1. Y2Sc3Ni3 [R3m, #160]: r2SCAN heat of formation -0.25 eV/atom